Computed values

| Formula | Space group | Functional | Magnetic moment [Bohr magnetons per atom] |
|---|---|---|---|
| Al2V4O13 | C2/m | r²SCAN | 0.0 |
| Pd12Cu3Sn4 | P63/m | r²SCAN | 0.0 |